Compound, Space group, System, Functional, Remark, Calculated band gap [eV]
Mn2PbF6, P-31m, spins alternating (0001) planes, SCAN+rVV10, -, 2.63
BiNS2F6, Cmmm, +2.25% shear strain between [100] and [010], revPBE0, -, 3.67
Ga4Cu2Sc, I4/mmm, at 8 GPa, LDA, -, 0.00
Cu3Au-type Ir3Sc, -, -, HISS, -, 0.00
AgHS, Aem2, -, LDA, -, 1.58
HfTiNbSn, P4mm, -, TASK, -, 0.00
C2H9N11O8, C2/c, at 0.5 GPa, r²SCAN+D3(BJ), -, 3.25
Zn2PbO3, Immm, at 2.5 GPa, AM05, -, 1.65
Ag2Te2Se, C2/m, -1.5% biaxial strain in the (001) plane, LAK, -, 0.00
Tl6Co5Mn, Cmmm, -, r²SCAN, doubtful: it relaxed to a cell whose proportions differ from the given one's by over 8%, 0.00
Rh3Ni3Ru2Al8, P4/mmm, "+1% biaxial strain in the (001) plane, other dimensions held", LDA, -, 0.00
ordered Ge0.75Sn0.25Se0.5Te0.5, P4mm, -1.6% uniaxial strain along [110], mBEEF, -, 0.41
PdBaSb, P6_3/mmc, -, HSE, -, 0.00
ordered AlTe0.5Se0.5, P-6m2, -, HSEsol, -, 1.54
GaCu2Pt2, R-3m, -, HISS, -, 0.00
GeSi7, Cm, -1.6% biaxial strain in the (010) plane, HSE06@PBE, -, 0.86
C8H5ClN4, P-1, "+1% biaxial strain in the (001) plane, other dimensions held", HSE06+D3(BJ), "doubtful: a control may not isolate what it is meant to, or may not be quite as described", 3.92
SnTa2TiSe8, P2/m, -, HSE, -, 0.00
PdAg2F3Br, Amm2, -, rMGGAC, -, 1.07
Ca2Zn5Al2, P4/mmm, -, HSE, -, 0.00
ordered Ga0.5Al0.5P0.25Sb0.75, P1, P1 order with 42% unlike pairs, TASK, -, 1.30
NS2, Im-3, -, HSE06+D3(BJ), -, 0.81
MgZnSSe, R3m, +2% biaxial strain in the (10-10) plane, HSE06@PBE, -, 2.74
wolframite TaInO4, -, "-3% uniaxial strain along [100], other dimensions held", LAK, -, 4.58
Co3V, P6_3/mmc, -1% biaxial strain in the (10-10) plane, HISS, -, 0.00
Si2H7NS, Cc, -, LDA, -, 2.76
Ti2TaS2Se4, Cm, -1.5% biaxial strain in the (001) plane, HSE06+D3(BJ), -, 0.00
CH3N3O2S, P-1, at 1.5 GPa, HSE06+D3(BJ), -, 5.65
Sr2BaPBi, P4/mmm, -, r²SCAN+rVV10, -, 0.15
Bi2CdS4, C2/m, -, HSE, -, 2.17
Pd2PtCoSi5, P3m1, "+3% uniaxial strain along [0001], other dimensions held", r²SCAN+SOC, -, 0.00
SiHF3, P6_3, at 2 GPa, LDA, -, 8.03